{"formula": "Mg₃SSe₂", "sg": "P3m1", "xc": "AM05", "remark": "doubtful: it includes the strain energy of another functional's geometry", "ΔHf [eV atom⁻¹]": -1.25}
{"formula": "CdSn₅Te₆", "sg": "C2/m", "case": "biaxially strained by +3% in the (001) plane", "xc": "r2SCAN", "maximum first-shell Sn–neighbour separation r_max [Å]": 3.259, "(001) out-of-plane strain [%]": -3.134}
{"formula": "CdZnSe₂", "sg": "P3m1", "case": "biaxially strained by -3.6% in the (0001) plane", "xc": "PBEsol", "lowest optical phonon frequency at Γ (imaginary shown as negative) [cm⁻¹]": 38.06}
{"formula": "IrNiSi₄", "sg": "R3̄m", "xc": "PBEsol", "volume [A^3/atom]": 14.2}
{"formula": "Ta₈In", "sg": "I4/mmm", "xc": "PBEsol", "N(E) within ~0.2 eV of EF [states/eV per atom]": 1.003}
{"formula": "TeI4", "sg": "I41/amd", "xc": "LDA", "harmonic mean of the directional hole effective masses [mₑ]": 1.957}
{"formula": "Co₂AuSn", "sg": "P4/mmm", "case": "biaxially strained by -2% in the (100) plane", "xc": "PBEsol+SOC", "N(E) within ~0.2 eV of EF [states/eV per atom]": 0.830, "maximum atom-resolved spin moment [Bohr magnetons]": 0.648, "magnitude of the largest atomic orbital magnetic moment [Bohr magnetons]": 0.026}
{"formula": "PtAu", "sg": "R-3m", "xc": "r2SCAN", "N(E) within ~0.2 eV of EF [states/eV per atom]": 0.539, "mean Fermi speed [10⁵ m/s]": 6.948}
{"formula": "Ti3Ru3IrPt2Sn3", "sg": "Imm2", "case": "+1.5% uniaxial strain along [100]", "xc": "r2SCAN+D3(BJ)-ATM", "remark": "doubtful: the average over energy may be far from the value at the Fermi level itself, and can even change the other way", "N(E) within ~0.4 eV of EF [states/eV per atom]": 0.326}
{"formula": "CsRbLa₂O₄", "sg": "P6̄m2", "xc": "OFR2", "ΔHf [eV atom⁻¹]": -2.72}
{"formula": "MnRu₃Ge₄", "sg": "R3", "xc": "PET-OMat-S (machine-learned potential)", "remark": "without LO-TO splitting", "highest optical phonon frequency at Γ [cm⁻¹]": 287}
{"formula": "Te2O2SeS", "sg": "Pm", "case": "-2% biaxial strain in the (001) plane", "xc": "r2SCAN+D3(BJ)", "harmonic mean of the directional hole effective masses [mₑ]": 0.746, "median optical excitation energy [eV]": 4.292, "strain energy [meV atom⁻¹]": 4.946, "half-trace of the in-plane stress tensor (compression negative) [GPa]": -2.006}
{"formula": "ZrPtS4", "sg": "P2/m", "case": "-0.5% uniaxial strain along [001]", "xc": "HSE06+D3", "calculated Eg (direct) [eV]": 1.844, "strain energy [meV atom⁻¹]": 0.170, "applied uniaxial stress (σ > 0 for tension) [GPa]": -0.450}
{"formula": "Nb10Mo", "sg": "C2/m", "case": "at 6 GPa", "xc": "r2SCAN+SOC", "N(E) within ~0.4 eV of EF [states/eV per atom]": 1.217}
{"formula": "C₁₄H₁₂N₂O₄", "sg": "P1̄", "case": "at p = 1.5 GPa", "xc": "PET-OMAD-S+D3(BJ) (machine-learned potential)", "lowest optical phonon frequency at Γ (imaginary shown as negative) [cm⁻¹]": 73.54}
{"formula": "CrGa", "sg": "P2₁", "case": "constrained to the CrSn lattice", "xc": "r2SCAN", "N(E) within ~0.2 eV of EF [states/eV per atom]": 0.369, "maximum atom-resolved spin moment [Bohr magnetons]": 3.916}
{"formula": "HfSn₂PtS₈", "sg": "P3m1", "case": "biaxially strained by +2.4% in the (0001) plane", "xc": "evGW0@PBEsol", "strong-absorption edge at α = 10 × 10⁴ cm⁻¹ [eV]": 2.418, "reflectance at 589 nm [%]": 31.60, "real part of the complex refractive index at 589 nm": 3.549, "imaginary refractive index (589 nm)": 0.247, "real part of the complex refractive index at 193 nm": 2.480, "imaginary refractive index (193 nm)": 1.844}
{"formula": "Cs2TlAlCl6", "sg": "Fm-3m", "case": "+1.5% biaxial strain in the (111) plane, other dimensions held", "xc": "TASK", "remark": "doubtful", "me* [mₑ]": 0.50}
{"formula": "C₃H₃BrN₂O₃", "sg": "P2₁/m", "case": "biaxially strained by -0.5% in the (100) plane", "xc": "r2SCAN+D3(BJ)", "me* [mₑ]": 4.69}
{"formula": "Co₃Cu", "sg": "Pmmn", "xc": "PBEsol", "ρ_calc [g/cm3]": 9.402, "average nearest-neighbor distance ⟨dNN⟩ [Å]": 2.457, "a-axis lattice constant [Å]": 4.018, "b [Å]": 4.934, "cell length c [Å]": 4.282, "avg. NN distance at the Co site (12 neighbors) [Å]": 2.466}
{"formula": "Ru3Pt2NiAl2", "sg": "P4/mmm", "case": "+3.6% shear strain between [001] and [110]", "xc": "LDA", "N(E) within ~0.2 eV of EF [states/eV per atom]": 0.956}
{"formula": "Ca₅In₄Sn", "sg": "P4/mmm", "xc": "r2SCAN-L", "remark": "doubtful: it includes the strain energy of another functional's geometry", "ΔHf [eV atom⁻¹]": -0.53}
{"formula": "Co₄Pd₃", "sg": "I4/mmm", "xc": "v2-sregTM", "N(E) within ~0.2 eV of EF [states/eV per atom]": 0.854, "DOS spin polarization near EF [%]": -62.75, "maximum atom-resolved spin moment [Bohr magnetons]": 1.878}
{"formula": "CB₄Cl₆O", "sg": "R3m", "xc": "evGW0@PBEsol", "calculated Eg (direct) [eV]": 7.345}